DFT results

With r²SCAN on HSE06 geometries, we obtain for a N dopant on an O site (N_O) in monoclinic zirconium dioxide (charge 0, spin 1/2, on the O site with 3 Zr at a mean 2.09 Å, about C1 symmetry, nucleus: Zr with 6 O at 2.05 to 2.27 Å and 1 N at 2.12 Å, 2.12 Å from the atom with the most spin) (remark: this charge is never the stable one) a quadrupole coupling eQVzz/h of ⁹¹Zr of 24.4 MHz and a net spin on the atom (in its Voronoi cell) of -0.006 electrons.
With DD-PBE0 on HSE06 geometries, we obtain for a Ti dopant on a Hf site (Ti_Hf) in ordered Hf₀.₅Zr₀.₅O₂ in Pc, no. 7 (polar orthorhombic phase, Hf and Zr in alternate (001) planes, charge +1, spin 1/2, about C1 symmetry, nucleus: Zr with 7 O at 2.03 to 2.29 Å, 2.29 Å from the atom with the most spin) (remark: not checked against measurements; a lower, rearranged state exists) a quadrupole coupling eQVzz/h of ⁹¹Zr of -37.9 MHz.